Simulation summary

Calculations on NH$_3$* → NH$_2$* + H* on acac-precovered Mo(110) (2.3 acac/nm²) (1.75 nm² cell, acac: acetylacetonate) with harmonic transition-state theory on rev-vdW-DF2 (remark: this method missed its lab check on clean surfaces' barriers; the layer rearranges into a lower form than its reference; the layer has a lower arrangement that the search missed) yield a log₁₀(k_−1/s⁻¹), reverse step, per site with θ = 1 for each reacting adsorbate, T = 300 °C of 0.5. Calculations on the reaction Ti(N(CH3)2)3(Cp)* → Ti(N(CH3)2)2(Cp)* + N(CH3)2* on Si/Ti-terminated C54-TiSi2(131) (axes a < b < c) with harmonic transition-state theory on r²SCAN+rVV10//rev-vdW-DF2 (remark: the same calculation in rev-vdW-DF2 missed its lab check on barriers) yield a log₁₀(k_−1/s⁻¹), reverse step, per site with θ = 1 for each reacting adsorbate, T = 300 °C of -14.9 and a log10 of the reactive sticking coefficient at 300 °C of 0.0. With harmonic transition-state theory on RPBE//rev-vdW-DF2, we obtain for the decomposition of SiH$_3$CH$_3$* to SiH$_2$CH$_3$* + H* over Ni/Si-terminated NiSi(111) in the presence of coadsorbed CO (8.6 nm⁻²) (slab cell with a surface area of 1.16 nm²) (remark: the surface itself rearranges; the layer rearranges into a higher form than its reference, and a lower one may exist) a log₁₀(k_−1/s⁻¹), reverse step, per site with θ = 1 for each reacting adsorbate, T = 300 °C of 0.3. Calculations on the step BH$_3$* + F* → BH$_2$* + HF* on Rh(111) with a preadsorbed F coverage of 11.9 nm⁻² (slab cell with a surface area of 1.01 nm²) with harmonic transition-state theory on rev-vdW-DF2 (remark: this method missed its lab check on clean surfaces' barriers; an adsorbed state may be short-lived; only an estimate, as no saddle converged) yield a log₁₀(k_−1/s⁻¹), reverse step, per site with θ = 1 for each reacting adsorbate, T = 300 °C of -8.5. Calculations on the reaction H2* → 2 H* on Ru(10-15) precovered with 1.8 chd per nm² (1.69 nm² cell, chd: 1,3-cyclohexadiene) with harmonic transition-state theory on RPBE//rev-vdW-DF2 yield a log₁₀(k_−1/s⁻¹), reverse step, per site with θ = 1 for each reacting adsorbate, T = 300 °C of 7.7 and a decadic logarithm of the reactive sticking coefficient at 300 °C in the absence of blocking by the layer of 0.0. Calculations on the dissociation of adsorbed SiHI$_3$ to adsorbed SiHI$_2$ and I on Sc/Si-terminated ScSi(010) (unit cell with c < a < b) with harmonic transition-state theory on RPBE//rev-vdW-DF2 (remark: it probably has a faster way to split; no saddle, as the path falls straight to the products; a reactant or product has no intact minimum) yield a log₁₀(k_−1/s⁻¹), reverse step, per site with θ = 1 for each reacting adsorbate, T = 300 °C of 8.1. With harmonic transition-state theory on RPBE//rev-vdW-DF2, we obtain for the elementary step CHCHCCHCH* + O* → CHCHCCHC* + OH* on Ir(100) a log₁₀(k_−1/s⁻¹), reverse step, per site with θ = 1 for each reacting adsorbate, T = 300 °C of 10.9. Calculations on MoBr* dissociation into Mo* and Br* on O-precovered, Si-terminated tetragonal MoSi$_2$(112) (12.1 O/nm²) (slab cell with a surface area of 1.24 nm²) with harmonic transition-state theory on r²SCAN+rVV10//rev-vdW-DF2 (remark: the same calculation in rev-vdW-DF2 missed its lab check on clean surfaces' barriers; the surface itself rearranges; the layer rearranges into a higher form than its reference, and a lower one may exist; an adsorbed atom has sunk below the surface; the layer has a lower arrangement that the search missed; may include a further rebuilding of the surface) yield a log₁₀(k_−1/s⁻¹), reverse step, per site with θ = 1 for each reacting adsorbate, T = 300 °C of 4.0. With harmonic transition-state theory on rev-vdW-DF2, we obtain for AlH$_2$(acac)* → AlH$_2$* + acac* over the Al-terminated NiAl(100) slab (acac: acetylacetonate) (remark: this method missed its lab check on barriers) a log₁₀(k_−1/s⁻¹), reverse step, per site with θ = 1 for each reacting adsorbate, T = 300 °C of 6.7 and a log10 of the reactive sticking coefficient at 300 °C of 0.0. With harmonic transition-state theory on RPBE//rev-vdW-DF2, we obtain for the reaction SiH$_2$I$_2$* → SiHI$_2$* + H* on Si-terminated tetragonal WSi$_2$(112) precovered with 6.4 CH per nm² (slab cell with a surface area of 1.24 nm²) (remark: the surface itself rearranges; the layer rearranges into a higher form than its reference, and a lower one may exist; the saddle is mainly another motion than the bond's breaking) a log₁₀(k_−1/s⁻¹), reverse step, per site with θ = 1 for each reacting adsorbate, T = 300 °C of -0.5.